silicon-nitrogen-oxygen glass (36.4 at.% Si, 18.2 at.% N and 45.5 at.% O), O-on-N antisite defect (ON), site-averaged
functional: HSE06 hybrid DFT
remark: this method missed its lab check in oxides; a learned potential made the glass; HSE06 spreads holes too much in silica
0 → +1 charge transition level above the valence band top, atoms fixed in the relaxed structure of charge state 0: 1.18 eV
E_CBM − ε_vert(0→+1): 4.31 eV

Ta0.72Ga0.17Hf0.11Ox glass
functional: r2SCAN+rVV10
remark: a learned potential made the glass; this method failed its lab check; its conductivities tend to be low
harmonic Allen-Feldman heat conductivity at room temperature: 0.690 W/mK
Dth at room temperature: 0.308 mm²/s